compound & space group & theory & electronic density of states near the Fermi level (within about 0.2 eV) [states/eV per atom] & spin polarization around the Fermi energy [%] & Hill-averaged shear modulus G_H [GPa] & modulus of elasticity (Hill average) [GPa] & elastic constant C11 [GPa] & elastic constant C12 [GPa] \\
\hline
GaCuMn & #194 & DFT (PBEsol) & 0.577 & -32.93 & 71.28 & 181.4 & 245.6 & 99.45 \\